At the r2SCAN+rVV10 level, the Rh_B defect in h-BN (P63/mmc) shows a distance from the Rh atom to its nearest neighbour, N (charge -1) of 1.97 Å, a displacement of the Rh atom from the lattice site (charge -1) of 1.33 Å, a distance from the Rh atom to its nearest neighbour, N (charge -3) of 2.09 Å and a displacement of the Rh atom from the lattice site (charge -3) of 1.03 Å.